First-principles data

crystal	system	functional	remark	activation barrier from the separately adsorbed reactants [eV]
reaction MoCp2Cl2* + Al(CH3)3* → MoCp2Cl* + Al(CH3)3Cl* on Mo(110)	-	RPBE//rev-vdW-DF2	the barrier may be far too high, as the path may not begin at the reactant's lowest pose; only an estimate, as no saddle converged	0.58
elementary step Ru(CH₂CHCHCH₂)(CO)₃* + O* ⟶ Ru(CH₂CHCHCH₂)(CO)₂* + CO₂* on O-precovered Ru(0001) at 10.1 O per nm²	A = 1.59 nm²	RPBE//rev-vdW-DF2	a ligand is bound by another atom than usual; the barrier may be too high, as the path starts above the reactants' lowest state; the barrier may be too low, as DFT didn't follow the whole path; a lower path may have been missed	1.10
cyclo[CCH₂CH₂CHCCH₂CHCH]* + O* → cyclo[CCH₂CHCHCCH₂CHCH]* + OH* on Rh(100)	-	rev-vdW-DF2	this method missed its lab check	1.13
reaction RuCl₂* + H* → RuCl* + HCl* on the Al/Ru-terminated RuAl(110) surface	-	optB88-vdW//rev-vdW-DF2	the same calculation in rev-vdW-DF2 missed its lab check; the barrier may be too low, as DFT didn't follow the whole path; the saddle is mainly another motion than the bond's breaking	2.02
the reaction Co(iPr-amd)2* + H* → Co(iPr-amd)* + HiPr-amd* on Co(0001)	HiPr-amd: N,N'-diisopropylacetamidine, iPr-amd: N,N'-diisopropylacetamidinate	optB88-vdW//rev-vdW-DF2	the same calculation in rev-vdW-DF2 missed its lab check; a lower minimum lies just before the saddle; DFT didn't follow the whole path	0.98
reaction Al(CH3CH(CH2)CH3)3Cl* + NiCl* → Al(CH3CH(CH2)CH3)2Cl* + Ni(CH3CH(CH2)CH3)Cl* on Al-terminated NiAl(100)	-	rev-vdW-DF2	this method missed its lab check	0.74
reaction Ir(EtCp)(chd)* + O* → Ir(cyclo[C(CHCH3)CHCHCHCH])(chd)* + OH* on Ir(211) precovered with 7.7 O per nm²	1.82 nm² cell, chd: 1,3-cyclohexadiene	RPBE//rev-vdW-DF2	an adsorbate's ring lies on the surface, and has nearly left its metal	1.24
reaction H₂O* + I* → HI* + OH* on the Co/Si-terminated CoSi₂(110) surface	-	r²SCAN+rVV10//rev-vdW-DF2	the same calculation in rev-vdW-DF2 missed its lab check	0.76
elementary step Pt(CH₃)₂(CO)₂* + O* → Pt(CH₃)₂(CO)* + CO₂* on Pt(111)	-	RPBE//rev-vdW-DF2	-	1.13
the reaction Al(CH3CH(CH2)CH3)2* + Ti(CH3)Cl3* → Al(CH3CH(CH2)CH3)2Cl* + Ti(CH3)Cl2* on Al-terminated Al3Ti(110)	-	RPBE//rev-vdW-DF2	only an estimate, as no saddle converged	0.73
the reaction NH3* + F* → NH2* + HF* on Hf/N-terminated HfN(100)	-	optB88-vdW//rev-vdW-DF2	the same calculation in rev-vdW-DF2 missed its lab check; freeing the products takes more than this barrier; the path's real top is probably higher; only an estimate, as no saddle converged; a reactant or product has no intact minimum	1.75
NH₃_ad + I_ad → NH₂_ad + HI_ad on HfSi(210) (Si-terminated, b < c < a)	-	rev-vdW-DF2	this method missed its lab check; a lower minimum lies just before the saddle	1.74
hexagonal MoSi₂(101̄1) surface reaction MoBr₄(ad) + H(ad) → MoBr₃(ad) + HBr(ad) (Si termination)	-	optB88-vdW//rev-vdW-DF2	the same calculation in rev-vdW-DF2 missed its lab check; the surface itself rearranges; only an estimate, as no saddle converged; further bonds break past the saddle	1.68
reaction H2O* + O* → 2 OH* on Si-terminated Mo3Si(110) precovered with 11.8 O per nm²	A = 1.35 nm²	RPBE//rev-vdW-DF2	the surface itself rearranges; an adsorbed state may be short-lived; the layer has a lower arrangement that the search missed; the layer rearranges into a higher form than its reference, and a lower one may exist; a lower minimum lies just before the saddle; the top lies below the separated reactants or products	-0.07
reaction AlBr* + H* → Al* + HBr* on Al-terminated D023-ZrAl3(110)	-	r²SCAN+rVV10//rev-vdW-DF2	the same calculation in rev-vdW-DF2 missed its lab check; the path's real top is probably higher; only an estimate, as no saddle converged	1.81
conversion of adsorbed TiI₄ and adsorbed SiI₃ into adsorbed TiI₃ and adsorbed SiI₄ on Si/Ti-terminated Ti₅Si₃(0001)	-	optB88-vdW//rev-vdW-DF2	the same calculation in rev-vdW-DF2 missed its lab check; the program warned about an electronic state; the barrier may be far too high, as the path may not begin at the reactant's lowest pose	3.10
the reaction WF6* + H* → WF5* + HF* on W(110)	-	rev-vdW-DF2	this method missed its lab check; an adsorbed state has a lower form, perhaps behind a barrier; only an estimate, as no saddle converged; further bonds break past the saddle	0.77
elementary step CH₃NCH* + O* → CH₃NC* + OH* on Ni(111)	-	optB88-vdW//rev-vdW-DF2	the same calculation in rev-vdW-DF2 missed its lab check	1.37
reaction Ni(CH2CHCH2)(Cp)* + H* → Ni(Cp)* + CH3CHCH2* on Si-terminated NiSi2(111) precovered with 5.2 H per nm²	A = 1.15 nm²	rev-vdW-DF2	this method missed its lab check on clean surfaces' barriers; the barrier may be too high, as the path starts above the reactants' lowest state; a lower path, on which other bonds change too, may exist; the path may rise further; only an estimate, as no saddle converged	1.82
MoCl₄* + H* → MoCl₃* + HCl* on Si-terminated Mo₅Si₃(110)	-	rev-vdW-DF2	this method missed its lab check; a bond is so stretched that an adsorbate may be little more than its pieces; the barrier may be far too high, as the path may not begin at the reactant's lowest pose; the path may not begin at the reactant's pose; only an estimate, as no saddle converged; further bonds break past the saddle	2.04
reaction Ni(Me-amd)2* + H* → Ni(Me-amd)* + HMe-amd* on Al-terminated Ni2Al3(10-11)	HMe-amd: N,N'-dimethylacetamidine, Me-amd: N,N'-dimethylacetamidinate	optB88-vdW//rev-vdW-DF2	the same calculation in rev-vdW-DF2 missed its lab check; the saddle is only one stage's, and another may be higher; a lower path, on which other bonds change too, may exist; the barrier may be far too high, as the path may not begin at the reactant's lowest pose; DFT didn't follow the whole path	1.54